Q: What does transition-state theory on rev-vdW-DF2//r2SCAN+rVV10 (no better than guessing on published processes) give for the initial uptake of MoO2Cl2 after the inhibitor 3-hexyne (100 Pa; a full layer wherever it stays) on clean Cu(111) compared with amorphous HfO<sub>2</sub> with an OH density of 6.7 nm⁻² (precursor at 10 Pa) (remark: this method missed its lab check on sticking probabilities; first steps on ideal surfaces, not a film's selectivity; one patch of a glass that a learned potential made; the limits are for a further step that takes 1 s or no time; this approach missed its lab check on selectivity; uptake on Cu(111) is rough)?
A: The lower limit of log10 of the uptake rate on Cu(111) over that on HfO2 (250 °C) is -2.8, the lower limit of log10 of the uptake rate on Cu(111) over that on HfO2 (400 °C) is -8.4, the lower limit of log10 of the uptake rate on Cu(111) over that on HfO2 (550 °C) is -9.5, the upper limit of log10 of the uptake rate on Cu(111) over that on HfO2 (250 °C) is 0.0, the upper limit of log10 of the uptake rate on Cu(111) over that on HfO2 (400 °C) is -0.1 and the upper limit of log10 of the uptake rate on Cu(111) over that on HfO2 (550 °C) is -0.1.